Simulation summary

- beta-silicon nitride, initial structure: P63: DFT-PBE energy relative to the P63/m structure 0.00 meV/atom